We ran r²SCAN on the Sn5Se7(20-1) surface [C2/m] and found that its workfunction is 4.53 eV.
We ran r²SCAN on the Ni5InAl4(110) surface [P4/mmm] (spin-paired calculation) and found that its workfunction is 4.74 eV.